Simulation summary

Q: What does r2SCAN-D4//ωB97X-D3(BJ) give for the product complex for the gas-phase ligand-exchange reaction Ti(CH3)F3 + Al(CH3)3 → Ti(CH3)2F2 + Al(CH3)2F (spin-zero state) (remark: not checked against measurements)?
A: The ΔH(298 K) relative to separated reactants is -114.7 kJ mol⁻¹.